Calculated properties

compound, symmetry, system, theory, remark, "lowest principal value of the elastic dipole difference, saddle point minus orientation-averaged ground state (positive = expansive) [eV]", "middle eigenvalue of ΔP = P_saddle − ⟨P_ground state⟩, with ⟨ ⟩ the average over orientations (positive for lattice expansion) [eV]", "max. principal value of the migration dipole tensor, transition state minus orientational average of the ground state (> 0 for expansion) [eV]"
C54 titanium disilicide, -, "diffusion of the Ni_Ti-V_Ti complex, path: the lowest for long-range travel along one line", DFT-PBEsol, not checked against measurements, 1.6, 8.3, 17.1
quartz (silicon dioxide), P3₂21, "interstitial beryllium (Beᵢ) diffusion, path: the lowest for long-range travel along one line, charge +2", DFT-HSE06, not checked against measurements, -3.4, -0.8, 0.6
GaP (gallium(III) phosphide), -, "interstitial oxygen (Oᵢ) diffusion, path: the lowest for long-range travel, charge 0", DFT-r2SCAN, not checked against measurements, -3.5, 0.5, 1.8
Si (elemental silicon), -, "diffusion of the Sn_Si-V_Si complex, path: the lowest for long-range travel, charge -1", DFT-PBEsol, the same calculation in r2SCAN missed its lab check, -13.2, -0.3, 5.4
monoclinic gallia, -, "interstitial sulfur (Sᵢ) diffusion, path: the lowest for long-range travel along one line, charge 0", DFT-HSE06, a rival form or path lies close; not checked against measurements, -10.4, -4.4, 3.6
Ru (ruthenium metal), -, "vacancy-mediated vanadium diffusion on the ruthenium sublattice, path: the lowest for long-range travel", RPBE, a rival form or path lies close; the same calculation in PBEsol missed its lab check, 0.2, 1.1, 10.7
AlN (aluminium nitride), -, "diffusion of the Zr_Al-V_Al complex, path: the lowest for long-range travel, charge -2", DFT-r2SCAN, a rival form or path lies close; not checked against measurements, -6.8, -0.4, 16.3
zinc-blende GaAs, F-43m, "B migration by the vacancy mechanism, path: the lowest for long-range travel, on Ga's site, paired with a vacancy of Ga, charge -3", DFT-HSE06, the same calculation in r2SCAN missed its lab check, 2.2, 4.1, 11.1
HfO2, Pca21, "Sn migration by the interstitial mechanism, path: the lowest for long-range travel along one line, charge 0", DFT-PBEsol, a rival form or path lies close; not checked against measurements, -20.7, 1.2, 9.2
fluorite-type CoSi2, Fm-3m, "Nb migration by the vacancy mechanism, path: the lowest for long-range travel, on Co's site, paired with a vacancy of Co", RPBE, a rival form or path lies close; not checked against measurements, -2.3, 7.7, 13.5
Mo (molybdenum), -, "diffusion of the Pt_Mo-V_Mo complex, path: the lowest for long-range travel", DFT-PBEsol, a rival form or path lies close; this method missed its lab check, -4.0, 0.7, 4.7
anatase titania, -, "interstitial sodium (Naᵢ) diffusion, path: the lowest for long-range travel, charge +1", DFT-r2SCAN, not checked against measurements, -7.2, 5.1, 9.5